{"compound": "Ti4ZnInN2", "space_group": "P-6m2", "system": "neutral Zn-on-In antisite, 32-atom cell", "method": "DFT-r2SCAN", "density of states N(E) averaged over approximately EF ± 0.4 eV [states/eV per atom]": 0.449}
{"compound": "As4 Au1 La2 Pd3", "space_group": "P-4m2, no. 115", "system": "neutral point defect Au_Pd (4-fold site), calculated in a cell of 30 atoms", "method": "DFT-PBEsol", "density of states N(E) averaged over approximately EF ± 0.4 eV [states/eV per atom]": 0.360}
{"compound": "Ag3 Ga1 Te4", "space_group": "I-42m, no. 121", "system": "neutral point defect B_i, calculated in a cell of 32 atoms", "method": "DFT-HSE06", "density of states N(E) averaged over approximately EF ± 0.4 eV [states/eV per atom]": 0.432}
{"compound": "Ca3 Pd2", "space_group": "P4/mbm, no. 127", "system": "neutral point defect Va_Pd, calculated in a cell of 30 atoms", "method": "vdW-DF3-opt2", "density of states N(E) averaged over approximately EF ± 0.4 eV [states/eV per atom]": 0.490}
{"compound": "Cu1 Mn2 S4", "space_group": "I41/amd, no. 141", "system": "point defect Co_Mn, 1 out of 8", "method": "DFT-HSE06", "density of states N(E) averaged over approximately EF ± 0.4 eV [states/eV per atom]": 0.201, "spin polarization P close to the Fermi level [%]": 98.64, "total spin moment per cell [Bohr magnetons]": 24, "highest spin moment of any atom [Bohr magnetons]": 3.984}
{"compound": "In3 Mg3 Ni1 Rh2", "space_group": "P-62m, no. 189", "system": "neutral point defect Mg_Rh, calculated in a cell of 27 atoms", "method": "DFT-HSE06", "density of states N(E) averaged over approximately EF ± 0.4 eV [states/eV per atom]": 0.358}
{"compound": "HfPt9Sn2", "space_group": "P4/mmm", "system": "neutral Pt vacancy (site 3 of 4), 24-atom cell", "method": "rVV10", "remark": "doubtful: the average over energy may be far from the value at the Fermi level itself, and can even change the other way", "density of states N(E) averaged over approximately EF ± 0.4 eV [states/eV per atom]": 0.357}
{"compound": "Ir4 Ni4 Pd1", "space_group": "I4/mmm, no. 139", "method": "DFT-HSE06", "density of states N(E) averaged over approximately EF ± 0.4 eV [states/eV per atom]": 0.527, "spin polarization P close to the Fermi level [%]": -0.71, "highest spin moment of any atom [Bohr magnetons]": 1.096, "ΔE_mix vs. I4/mmm Ir4Ni5 and I4/mmm Ir4Pd5 [meV/atom]": -148.6}
{"compound": "Ca1 Cd1 Fe2 Ge4 O12", "space_group": "C2, no. 5", "method": "DFT-PBEsol", "density of states N(E) averaged over approximately EF ± 0.4 eV [states/eV per atom]": 0.238, "spin polarization P close to the Fermi level [%]": -92.27, "highest spin moment of any atom [Bohr magnetons]": 3.609, "ΔE_mix vs. C2/c CaFeGe2O6 and C2/c CdFeGe2O6 [meV/atom]": 2.070}
{"compound": "Y3Pt2Zn9", "space_group": "C2/m", "system": "neutral Pt-on-Zn antisite (5-fold site), 28-atom cell", "method": "BEEF-vdW", "density of states N(E) averaged over approximately EF ± 0.4 eV [states/eV per atom]": 0.494}
{"compound": "C3 Fe1 Sc3", "space_group": "Cmcm, no. 63", "method": "BEEF-vdW", "density of states N(E) averaged over approximately EF ± 0.4 eV [states/eV per atom]": 0.584, "spin polarization P close to the Fermi level [%]": -2.34, "highest spin moment of any atom [Bohr magnetons]": 0.554}
{"compound": "Mg1 N1 Y2", "space_group": "P63/mmc, no. 194", "system": "point defect Co_Mg, 1 out of 8", "method": "DFT-HSE06", "remark": "doubtful", "density of states N(E) averaged over approximately EF ± 0.4 eV [states/eV per atom]": 0.512, "spin polarization P close to the Fermi level [%]": -7.54, "total spin moment per cell [Bohr magnetons]": 7.968, "highest spin moment of any atom [Bohr magnetons]": 1.974}
{"compound": "Al2 Cu1 Ni3 Ti2", "space_group": "P3m1, no. 156", "method": "GAM", "density of states N(E) averaged over approximately EF ± 0.4 eV [states/eV per atom]": 0.716}
{"compound": "In3 Pd2 Sc3", "space_group": "P-62m, no. 189", "system": "neutral point defect Va_Pd, calculated in a cell of 24 atoms", "method": "DFT-PBEsol", "density of states N(E) averaged over approximately EF ± 0.4 eV [states/eV per atom]": 0.644}
{"compound": "TiCoAgAl", "space_group": "P4mm", "system": "neutral Al-on-Ag antisite, 32-atom cell", "method": "mBEEF", "density of states N(E) averaged over approximately EF ± 0.4 eV [states/eV per atom]": 0.604, "spin polarization P close to the Fermi level [%]": 26.77, "total spin moment per cell [Bohr magnetons]": 9.076, "highest spin moment of any atom [Bohr magnetons]": 1.036}
{"compound": "Ba3SnN", "space_group": "Pm-3m", "method": "DFT-r2SCAN", "density of states N(E) averaged over approximately EF ± 0.4 eV [states/eV per atom]": 1.170}